{"formula": "cubic BAs", "sg": "F-43m", "case": "+2% uniaxial strain along [001]", "xc": "PET-OMAD-S+D3(BJ) (machine-learned potential)", "isotropic average of the lattice thermal conductivity tensor at room temperature [W/m-K]": 671.9, "lattice thermal conductivity κ_⊥ (normal to c) at room temperature [W/m-K]": 665.3, "κ_L along the c axis at room temperature [W/m-K]": 685.2, "mean κ_lat of the monoisotopic crystal at room temperature [W/m-K]": 723.4, "experiment": "unstrained BAs (cubic, F-43m): thermal conductivity = 1300 W/(m K); unstrained BAs (zincblende, F-43m): thermal conductivity = 1260 W/(m K) (single crystal, 298 K, isotopically pure 10B, highest of many spots, time-domain thermoreflectance), thermal conductivity = 11.4 W/(cm K), or 1140 W/(m K)"}
{"formula": "Al2O3", "sg": "Cmc21", "case": "+1% biaxial strain in the (001) plane", "xc": "PET-OMat-S (machine-learned potential)", "isotropic average of the lattice thermal conductivity tensor at room temperature [W/m-K]": 32.30, "mean κ_lat of the monoisotopic crystal at room temperature [W/m-K]": 32.37, "experiment": "unstrained Al2O3 (phase not stated): thermal conductivity = 0.4 W/(cm K), or 40 W/(m K) (ceramic, 99.5% Al2O3)"}
{"formula": "PbSn", "sg": "Pmna", "xc": "PET-OMAD-S (machine-learned potential)", "remark": "metallic, and in good metals electrons carry most of the heat; the lattice part leaves out scattering by electrons, so may be too high", "isotropic average of the lattice thermal conductivity tensor at room temperature [W/m-K]": 1.223, "mean κ_lat of the monoisotopic crystal at room temperature [W/m-K]": 1.226}
{"formula": "tetragonal Al2BInN4", "sg": "P-42m", "case": "under an applied pressure of 5 GPa", "xc": "PET-OMAD-S+D3(BJ) (machine-learned potential)", "isotropic average of the lattice thermal conductivity tensor at room temperature [W/m-K]": 61.77, "lattice thermal conductivity κ_⊥ (normal to c) at room temperature [W/m-K]": 64.65, "κ_L along the c axis at room temperature [W/m-K]": 56.00, "mean κ_lat of the monoisotopic crystal at room temperature [W/m-K]": 62.45}
{"formula": "orthorhombic O3Se", "sg": "Pnna", "xc": "r2SCAN", "remark": "doubtful: two programs disagree under PBEsol", "isotropic average of the lattice thermal conductivity tensor at room temperature [W/m-K]": 18.31, "mean κ_lat of the monoisotopic crystal at room temperature [W/m-K]": 18.68}
{"formula": "tetragonal Mg2SSe", "sg": "I-42d", "case": "under biaxial strain of -2% in the (001) plane", "xc": "PET-OMAD-S+D3(BJ) (machine-learned potential)", "isotropic average of the lattice thermal conductivity tensor at room temperature [W/m-K]": 6.849, "lattice thermal conductivity κ_⊥ (normal to c) at room temperature [W/m-K]": 6.942, "κ_L along the c axis at room temperature [W/m-K]": 6.664, "mean κ_lat of the monoisotopic crystal at room temperature [W/m-K]": 7.052}
{"formula": "orthorhombic MgO2Zn", "sg": "C222", "xc": "PET-MAD-S 1.6 (machine-learned potential)", "isotropic average of the lattice thermal conductivity tensor at room temperature [W/m-K]": 28.20, "mean κ_lat of the monoisotopic crystal at room temperature [W/m-K]": 30.08}
{"formula": "sphalerite (SZn)", "case": "[110] axis strained uniaxially by +1%", "xc": "PET-MAD-S 1.6 (machine-learned potential)", "isotropic average of the lattice thermal conductivity tensor at room temperature [W/m-K]": 39.07, "mean κ_lat of the monoisotopic crystal at room temperature [W/m-K]": 44.22, "experiment": "SZn (cubic, F-43m): thermal conductivity = 27 W/(m K) (single crystal, undoped)"}